Calculated properties

Q: What does r2SCAN+U give for Sr3LaBiCu2HgO10 (P1)?
A: The states at the Fermi level is 0.10 per eV per atom.

Q: What does r2SCAN meta-GGA give for Zr4CuSnC2 (P-6m2)?
A: The states at the Fermi level is 0.77 per eV per atom.

Q: What does r2SCAN meta-GGA give for TiVCP (P-6m2)?
A: The states at the Fermi level is 0.33 per eV per atom.

Q: What does r2SCAN+rVV10 give for Na2CeInSe4 (P2/m)?
A: The states at the Fermi level is 0.32 per eV per atom.

Q: What does r2SCAN meta-GGA give for VAl8 (I4/mmm)?
A: The states at the Fermi level is 0.49 per eV per atom.

Q: What does r2SCAN meta-GGA give for La2Sc2Si2C (I4/mmm)?
A: The states at the Fermi level is 0.084 per eV per atom.

Q: What does r2SCAN meta-GGA give for Ta2Cr4C3As3 (C2/c)?
A: The states at the Fermi level is 0.49 per eV per atom.

Task: estimate the r2SCAN meta-GGA result for TiV6Mo3 (P21/m).
Answer: states at the Fermi level 1.03 per eV per atom

Task: estimate the r2SCAN meta-GGA result for Sc3Au2Al4 (C2/m).
Answer: states at the Fermi level 0.56 per eV per atom

Q: What does r2SCAN meta-GGA give for Y6AuIn5 (Cmmm)?
A: The states at the Fermi level is 0.68 per eV per atom.

Q: What does r2SCAN meta-GGA give for FeB-type titanium monosilicide?
A: The states at the Fermi level is 0.24 per eV per atom.

Q: What does r2SCAN meta-GGA give for Mg7In (I4/mmm)?
A: The states at the Fermi level is 0.36 per eV per atom.

Q: What does r2SCAN meta-GGA give for CaY4Cu5 (P4/mmm)?
A: The states at the Fermi level is 0.58 per eV per atom.

Task: estimate the r2SCAN meta-GGA result for LaIr2Sn4 (Pnma).
Answer: states at the Fermi level 0.25 per eV per atom

Q: What does r2SCAN meta-GGA give for Y4RhPt3 (Pmm2)?
A: The states at the Fermi level is 0.70 per eV per atom.

Task: estimate the r2SCAN+rVV10 result for NaTi3Bi5 (P6/mmm).
Answer: states at the Fermi level 0.46 per eV per atom

Q: What does r2SCAN meta-GGA give for Hf3Pd2PtAl3 (P-6)?
A: The states at the Fermi level is 0.47 per eV per atom.

Q: What does r2SCAN meta-GGA give for RhPt2Au (R-3m)?
A: The states at the Fermi level is 0.96 per eV per atom.

Q: What does r2SCAN meta-GGA give for PdGaO2 (R-3m)?
A: The states at the Fermi level is 0.11 per eV per atom.

Q: What does r2SCAN meta-GGA give for ZrNi15In4 (P4/mmm)?
A: The states at the Fermi level is 0.69 per eV per atom.

Task: estimate the r2SCAN meta-GGA result for Nb3Mo4Cr (P4/mmm).
Answer: states at the Fermi level 0.51 per eV per atom

Task: estimate the r2SCAN meta-GGA result for Y2MnPt7P3 (I-4m2).
Answer: states at the Fermi level 0.36 per eV per atom

Task: estimate the r2SCAN meta-GGA result for Pd2AuSb (Fm-3m).
Answer: states at the Fermi level 0.31 per eV per atom

Task: estimate the r2SCAN meta-GGA result for Ca2RhAs2 (C2/m).
Answer: states at the Fermi level 0.39 per eV per atom